Calculated properties

NH2 adsorbed on AlN(10-10), with one NH2 on each top Al and one H on each top N, non-dissociative adsorption, θ = 1.08 nm⁻² by RPBE-D3//r²SCAN+rVV10 (remark: not checked against measurements) → E_ads (negative for stable adsorption) -0.42 eV
Ga-Zn-O in the amorphous phase (Ga:Zn at. ratio 5:1), O atom (bonded to 2 Ga and 1 Zn; 3.11 Å from the defect) at interstitial H (charge -1; as H on metal; nearest metals Ga at 1.6 Å, Ga at 2.3 Å, Ga at 2.6 Å, Ga at 3.0 Å and Ga at 3.2 Å) by r2SCAN (remark: not checked against measurements; a learned potential made the glass; usually not the lowest form at this charge; without the cell's charged background, about 0.2 eV higher per unit of positive charge; with the core hole its sign may differ) → initial-state ΔBE(O 1s) vs. the O mean in the defect-free film -0.59 eV, O 1s BE shift (initial state only, same atom, defective minus pristine) -0.27 eV
InGaZnO4:Ce (R3m, 11.1% substitution on the Zn site, [Ce] = 1.4×10²¹ cm⁻³), host crystal with unmixed Ga and Zn layers at its undoped r2SCAN lattice constants, regularly spaced neutral dopants, without spin-orbit effects by LAK on r²SCAN geometries (remark: not checked against measurements) → Fermi level relative to the conduction band minimum in the rigid-band model of the undoped host with the same number of electrons 1.309 eV, Fermi-level density of states N(E_F) for the same number of electrons in rigid host bands 2.1e+21 per eV per cm³
glassy Ga2O3, O atom (bonded to 3 Ga; 3.33 Å from the defect) (the lower in coupling of 2 such) at an O vacancy (charge +2; the missing O was bonded to 3 Ga; nearest metals Ga at 1.7 Å, Ga at 2.0 Å, Ga at 2.8 Å, Ga at 3.3 Å and Ga at 3.3 Å) by r2SCAN (remark: such values missed their lab check; a learned potential made the glass; includes a lasting rearrangement of the glass) → electric quadrupole coupling constant C_Q of the O-17 nucleus 6.58 MHz, η (EFG) 0.10